reaction Ir(EtCp)(chd)* → Ir(EtCp)* + chd* on Ir(211) precovered with 7.7 NH per nm², 1.82 nm² cell, chd: 1,3-cyclohexadiene by optB88-vdW//rev-vdW-DF2 (remark: the same calculation in rev-vdW-DF2 missed its lab check on clean surfaces' barriers; the barrier may be too high, as the path starts above the reactants' lowest state; it binds differently on the clean surface; the clean surface's value is doubtful) -> ΔE_a,app (covered − clean), with gas-phase reference states 3.34 eV